First-principles data

initially bare TiN(100), after adding 8.4 Cl per nm², one impact of a neutral 25 eV Ar atom, incident along the normal, on a line that passes 1.36 Å from Cl 2.2 Å above the top and 1.01 Å from N 0.3 Å below the top, slab at 0 K, depths below the host's highest atom, negative above it | r²SCAN molecular dynamics (remark: one trajectory, not a mean) | ΔPE at 1.2 fs: -0.03 eV | ΔPE at 7.1 fs: 0.05 eV | ΔPE at 13 fs: 0.74 eV | ΔPE at 19.2 fs: 3.51 eV | ΔPE at 25.9 fs: 6.10 eV | ΔPE at 33.3 fs: 4.46 eV
aminated monoclinic HfO2(001), with 3.8 bridging NH2 and 3.8 bridging OH per nm², after adding 3.8 HF per nm², one impact of a neutral 25 eV Ar atom, incident at 90° to the surface plane, undeflected path 0.12 Å from F and 1.94 Å from Hf, respectively 0.3 Å above and 0.8 Å below the highest host atom, depth positive below that atom, target temperature 0 K | r²SCAN molecular dynamics (remark: the total energy wasn't well conserved; one trajectory, not a mean) | ΔPE at 70 fs: 16.96 eV | ΔPE at 110.5 fs: 13.39 eV | ΔPE at 160 fs: 12.18 eV | ΔPE at 184 fs: 8.68 eV | ΔPE at 206.5 fs: 8.52 eV | ΔPE at 251.5 fs: 9.28 eV
clean Si(100)-p(2×2) with buckled dimers, one impact of a neutral 75 eV Ar atom, normally incident, offset 0.1 Å from the centre of the widest interatomic gap at the top, straight-line path 2.00 Å from one Si 1.4 Å below the top and 0.10 Å from a second Si 2.7 Å below the top, Ts = 0 K, depth positive into the host from its highest atom, negative above | r²SCAN molecular dynamics (remark: one trajectory, not a mean) | ΔPE at 665.4 fs: 10.55 eV